First-principles data

According to PBEsol, HfRuSb (F-43m) has a lattice constant a of 6.247 Å. According to r2SCAN ΔSCF, the O atom (of those within 4 Å) whose 1s level changes most at an O vacancy holding one H (charge +1) in amorphous oxide with a metal composition of In:Ga:Zn = 1:1:4 (remark: not checked against measurements; a learned potential made the glass; some sites include a lasting rearrangement of the glass) has a scatter (1σ) of the core-level O 1s binding-energy shift (over 12 sites) of 0.40 eV. According to harmonic transition-state theory on rev-vdW-DF2, the decomposition of adsorbed Al(acac) to adsorbed Al and adsorbed acac on the (10-11) surface of ruthenium (acac: acetylacetonate) (remark: this method missed its lab check on barriers; the barrier may be too low, as DFT didn't follow the whole path) has a log10 of the forward rate constant in s⁻¹ (200 °C) of -0.7, a log10 of the forward rate constant in s⁻¹ (300 °C) of 1.8, a log10 of the forward rate constant in s⁻¹ (400 °C) of 3.5 and a log10 of the backward rate constant in s⁻¹ (300 °C, per site at unit coverages) of 2.6. At the dielectric-dependent range-separated hybrid r2SCAN level, Zr interstitial inside the layer of free-standing monolayer 1T-ZrSe2 (remark: a shallow level, mostly set by the cell's size; depends on the cell's size; the same atoms are lower as another defect; such values missed their lab check) shows a transition level above valence band (+1/0) of 1.32 eV, a transition level below conduction band (+1/0) of 0.50 eV and a transition level relative to the vacuum level (+1/0) of -5.18 eV. At the PW6B95-D3(BJ)//ωB97X-D3(BJ) level, the gas-phase protolysis WH2Cp2 + HI → WH2CpI + CpH (remark: the same calculation in ωB97M-V missed its lab check on transition metals' reaction enthalpies) shows a reaction enthalpy at 298 K of 134.4 kJ/mol. At the r2SCAN+rVV10 level, a C atom (bonded to 3 H and C; one of 3 alike) of intact adsorbed GaEt3 on amorphous HfO2 surface at a coverage of 6.7 OH per nm² (surface coverage 0.84 nm⁻²) (remark: one small patch, and a learned potential made the glass) shows a shortest bond length C-H of 1.09 Å, a longest bond length C-H of 1.10 Å, a bond length C-C of 1.53 Å and a height above the adsorbate-free surface's top heavy atom of 1.0 Å. According to r2SCAN with HSE06 band edges, ruthenium replacing copper (RuCu) in cuprite Cu2O has a highest stable charge of 1 e and a lowest stable charge of -1 e. According to HSE06 on r2SCAN+rVV10 geometries, monoclinic (P21/c) ZrO2 with Sc on 6.25% of the cation sites and compensating vacancies on 1.56% of the O sites (clamped to the polar phase's (001) plane at +3% biaxial strain, in its own lowest orientation, one quasi-random Zr30Sc2O63 cell) (remark: not checked against measurements) has a highest filled level relative to the polar Pca21 film's (aligned at the anions) of 0.04 eV and a lowest empty level relative to the polar Pca21 film's (aligned at the anions) of 0.06 eV. According to transition-state theory on ωB97M-V//r2SCAN+rVV10, tetrakis(dimethylamido)hafnium adsorbed on a full inhibitor layer of butyltrihydroxysilane (bound by Si(nBu)(OH)3 + H* → SiC4H11O2* + H2O; 2.8 per nm²), less one molecule per cell, on a-SiO2 with a surface OH coverage of 4.1 per nm² (A = 1.45 nm², P = 10 Pa) (remark: not checked against measurements; a better pose may have been missed; one patch of a glass that a learned potential made; the slab has a lower form; with estimated vibrations) has a log10 of the equilibrium fractional coverage by the intact molecule, ignoring reactions (250 °C) of -7.2. According to B2GP-PLYP-D3(BJ)//ωB97X-D3(BJ), the gas-phase dissociative ionization e⁻ + MoCl3(NCMe)2 → MoCl2(NCMe)2⁺ + Cl + 2 e⁻ (NCMe: acetonitrile) (remark: not checked against measurements) has a thermochemical threshold energy at 0 K of 9.59 eV. At the HSE06 level, In on Si's site in 4H-SiC (P63mc) (in its lowest form at each charge) (remark: not checked against measurements) shows a change in formation energy at a hydrostatic volume change of -1.5% (charge -1, Fermi level at the valence band top) of 234 meV, a change in formation energy at a hydrostatic volume change of +1.5% (charge -1, Fermi level at the valence band top) of -228 meV, a change in formation energy at -2% biaxial strain in the (001) plane (charge -1, Fermi level at the valence band top) of 487 meV, a change in formation energy at +2% biaxial strain in the (001) plane (charge -1, Fermi level at the valence band top) of -637 meV, a change in formation energy at -1% strain under uniaxial stress along [100] in the most favourable orientation (charge -1, Fermi level at the valence band top) of 42 meV and a change in formation energy at +1% strain under uniaxial stress along [100] in the most favourable orientation (charge -1, Fermi level at the valence band top) of -147 meV. According to PBEsol, Y5Ge3 (P6_3/mcm) (after r2SCAN structural relaxation) has a mean Fermi velocity of 2.40 ×10⁵ m/s. At the harmonic transition-state theory on RPBE//rev-vdW-DF2 level, Ir(CH2CHCH2)2* → Ir(CH2CHCH2)* + CH2CHCH2* on Ir(211) shows a log10 of the forward rate constant in s⁻¹ (200 °C) of 10.1, a log10 of the forward rate constant in s⁻¹ (300 °C) of 10.5, a log10 of the forward rate constant in s⁻¹ (400 °C) of 10.9 and a log10 of the backward rate constant in s⁻¹ (300 °C, per site at unit coverages) of 1.9. According to ωB97M-V//ωB97X-D3(BJ), the gas-phase dissociative ionization e⁻ + BCpCl2 → BCpCl + Cl⁺ + 2 e⁻ (remark: not checked against measurements) has a thermochemical threshold energy at 0 K of 17.99 eV. According to PBEsol, an individual Ir adatom on Ti(0001) at +1.5% (tensile) in-plane biaxial strain (remark: not checked against measurements) has a hopping diffusion barrier in the easiest direction of 0.326 eV. At the r2SCAN ΔSCF on r2SCAN+rVV10 geometries level, an O atom (bonded to O, and to N of the surface) of intact adsorbed O2 on clean β-Si3N4(0001) surface (surface coverage 0.67 nm⁻²) (remark: its lab check passed, but had no case like this; the surface is metastable, as it has a lower form; at best metastable, as a reacted form is lower; less sure, as electrons probably drifted into a level that the hole pulls down) shows a core-level O 1s binding energy (from the vacuum level of the adsorbate-free surface, calibrated to one measured line) of 539.53 eV. At the r2SCAN+rVV10 level, a rutile TiO2 supercell (8 formula units) with 2 La and 1 Mo substituting for Ti atoms (minimum-energy configuration among those examined, no residual stress, sp. gr. P1, rutile parent-cell axes (a ≤ b)) (remark: this method missed its lab check; the rutile cell is partly reconstructed; the cell is polar, so this may be a frozen ferroelectric's response; undoped rutile TiO2 comes out much too soft) shows a soft-mode frequency along a of 70 cm-1, a soft-mode frequency along b of 70 cm-1, a soft-mode frequency along c of 262 cm-1, a soft-mode share of the ionic permittivity along a of 0.24, a soft-mode share of the ionic permittivity along b of 0.15 and a soft-mode share of the ionic permittivity along c of 0.08. According to r2SCAN+rVV10, a single Cu adatom on clean NiAl(110) has a distance to the nearest Ni atom (at the easiest hop's saddle) of 2.24 Å, a height above the clean surface's outermost atom (at the easiest hop's saddle) of 1.72 Å, a Bader charge (at the easiest hop's saddle) of -0.34 e and a magnitude of its Hirshfeld spin moment (at the easiest hop's saddle) of 0.00 μB. According to r2SCAN+rVV10, one Pd atom on free-standing graphene with a Stone-Wales defect (at the transition state for passing through) (remark: the highest hop lies on one face, not in the crossing) has a distance from the sheet's mid-plane of 1.49 Å, a Bader charge of Pd of 0.39 e, a Hirshfeld moment of Pd of 0.27 μB, a net spin moment of 2 μB, a shortest Pd-C distance of 1.93 Å and a deformation energy of the sheet of 7.09 eV. According to HSE06 (relaxed in HSE06), H at an interstitial site in amorphous In-Ga oxide (In:Ga = 1:5 at. ratio) (remark: a learned potential made the glass; not checked against measurements; in r2SCAN it would probably ionise first at some sites) has a standard deviation over sites of the lowest single-hop barrier (charge -1, H moves among the metals) of 0.31 eV. According to PBEsol, zirconium replacing zinc (ZrZn) in ZnInGaO4 (R3m) (ordered model, q = +2) (remark: its small supercell probably lowers the symmetry) has a distance from Zr to O (the 3 nearest O) of 1.99 Å, a stretching force constant between Zr and O (the 3 nearest O) of 13.9 eV/Å², a distance from Zr to O (the 4th nearest O) of 1.99 Å, a stretching force constant between Zr and O (the 4th nearest O) of 12.6 eV/Å², a distance from Zr to O (the 5th nearest O) of 2.33 Å and a stretching force constant between Zr and O (the 5th nearest O) of 1.3 eV/Å². At the LAK on r2SCAN geometries level, an O atom (bonded to 1 In and 2 Ga; 2.17 Å from the defect) at interstitial H (charge +1; as a hydroxyl; nearest metals Ga at 2.4 Å, Zn at 2.4 Å, Ga at 2.6 Å, In at 2.9 Å and Ga at 3.1 Å) in amorphous In-Ga-Zn oxide (In:Ga:Zn = 1:3:6) (remark: such values missed their lab check; a learned potential made the glass) shows a quadrupole coupling C_Q of ¹⁷O of 3.84 MHz. At the ωB97M-V//ωB97X-D3(BJ) level, the gas-phase dissociative electron attachment e⁻ + RhOBr2 → RhOBr + Br⁻ (remark: not checked against measurements) shows a thermochemical threshold energy at 0 K of -1.11 eV. According to r2SCAN+rVV10, a C atom (in C2H5Al; bonded to 3 H and C) of reacted AlEt3 (split into C2H5Al (on Co and Si) and 2 × C2H5 (on Si)) on bare CoSi2(111), ending in a Si-Co-Si trilayer (coverage 0.91 per nm²) (remark: other products may be lower) has a bond length C-H of 1.09 Å, a bond length C-C of 1.53 Å and a height above the adsorbate-free surface's top heavy atom of 3.7 Å.